DFT results

Mn(N2H5)2(SO4)2 (P-1); r2SCAN+U+rVV10; cv at 298 K 0.901 J g⁻¹ K⁻¹
Mg2FeO4 (magnesium iron oxide) (Cmmm, No. 65); r2SCAN+U; cv at 298 K 0.732 J g⁻¹ K⁻¹
BaCu2GeS4 (P3121, No. 152); r2SCAN; cv at 298 K 0.394 J g⁻¹ K⁻¹
BiCu2O2(AsO4) (Pnma); r2SCAN; cv at 298 K 0.379 J g⁻¹ K⁻¹
AgZnF6 (silver zinc fluoride) (R-3, No. 148); r2SCAN; cv at 298 K 0.597 J g⁻¹ K⁻¹
KCdCl3 (potassium cadmium trichloride) (Pnma, No. 62); r2SCAN+rVV10; cv at 298 K 0.464 J g⁻¹ K⁻¹
C4H12Cl2FeO4 (P21/c); r2SCAN+rVV10; cv at 298 K 0.979 J g⁻¹ K⁻¹
CaSnF6 (calcium tin fluoride) (R-3, No. 148); r2SCAN; cv at 298 K 0.615 J g⁻¹ K⁻¹